rutile VO2 / r²SCAN / formation energy: -2.62 eV per atom; vs experiment: formation enthalpy = -713 kJ/mol, or -2.46 eV/atom (tetragonal)
TiGaAl (001) (I4_1/amd, #141), slab thickness = 6.0 Å / LDA / DOS within ~0.2 eV of EF: 0.457 states/eV per atom